Computed values

When Sc4SiGeS2 (space group No. 119) is calculated with PET-OMat-S (machine-learned potential), the incompressibility is 80 GPa.
When Nb4Ni (space group No. 69) is calculated with PET-OMat-S (machine-learned potential), the incompressibility is 175 GPa.
When cubic perovskite CsMgCl3 is calculated with r2SCAN meta-GGA, the incompressibility is 37 GPa.
When LiSn2I5 (space group No. 5) is calculated with DFT-LDA, the incompressibility is 21 GPa.
We ran PET-OMat-S (machine-learned potential) on TaNbIr4Al6 (space group No. 139) and found that its incompressibility is 191 GPa.
When Ba4LiZn3Ge4 (space group No. 121) is calculated with PET-OMat-S (machine-learned potential), the incompressibility is 30 GPa.
We ran MACE-MPA-0 (machine-learned potential) on LiHfNO (space group No. 187) and found that its incompressibility is 163 GPa.
We ran HISS on HfNiSi (space group No. 129) and found that its incompressibility is 178 GPa.
We ran HSE06 hybrid DFT on TiPdNiIn (space group No. 216) and found that its incompressibility is 159 GPa.
When rock-salt CsBr (space group Fm-3m) is calculated with PET-OMAD-S (machine-learned potential), the incompressibility is 12 GPa. Experiment gives CsBr (Pm-3m) a bulk modulus of 16.7 GPa.
When In3B2As4Sb (space group No. 160) is calculated with PET-MAD-S 1.6 (machine-learned potential), the incompressibility is 64 GPa.
We ran DFT (PBEsol) on Rh4Bi4SeS3 (space group No. 146) and found that its incompressibility is 127 GPa.
When SbGaTe3 (space group No. 11) is calculated with rVV10, the incompressibility is 31 GPa.
When SrAu2Ga (space group No. 166) is calculated with HSE06 hybrid DFT, the incompressibility is 57 GPa.
We ran MACE-MPA-0 (machine-learned potential) on Ba2RuAgC (space group No. 123) and found that its incompressibility is 45 GPa.
When Hg4ZnSe2Te3 (space group Imm2) is calculated with DFT (PBEsol), the incompressibility is 47 GPa.
When Nb2CSi (space group No. 194) is calculated with PET-OMAD-S (machine-learned potential), the incompressibility is 198 GPa.
When BaPdH6 (space group No. 166) is calculated with PET-MAD-S 1.6 (machine-learned potential), the incompressibility is 31 GPa.
When SrCu3O4 (space group No. 65) is calculated with DFT (PBEsol) (remark: doubtful), the incompressibility is 94 GPa.
We ran DFT (PBEsol) on CaAl2B2O7 (space group R32) and found that its incompressibility is 102 GPa.
We ran HSE06 hybrid DFT on Ca3BeN2O (space group No. 123) and found that its incompressibility is 98 GPa.
We ran PET-OMat-S (machine-learned potential) on Ga2SSe2 (space group I41md) and found that its incompressibility is 26 GPa.
We ran HSE12 on KLi2Sb (space group No. 225) and found that its incompressibility is 27 GPa.
We ran MACE-MPA-0 (machine-learned potential) on NaSr2AcTe2Se2 (space group No. 10) and found that its incompressibility is 34 GPa.